Computed values

PbSiSe₃ (space group R3m), under biaxial strain of +1.6% in the (0001) plane, other dimensions fixed
functional: rev-vdW-DF2
theoretical VBM–CBM gap: 0.00 eV